Calculated properties

formula; space group; method; remark; energy of mixing from V2MoO8 and Nb2MoO8 in the Cm structure [meV/atom]
monoclinic niobium vanadium molybdenum oxide (NbVMoO8); Cm, No. 8; HSE06; doubtful: the cell and its end members may not have kept one structure; 14.22